Computed values

Cd₃MgS₂Se₂ (R3m), under biaxial strain of -1% in the (0001) plane by PET-OMat-S (machine-learned potential) => volume 21.3 Å³/atom
STeV (R3̄m) by HISS => theoretical band gap 0.00 eV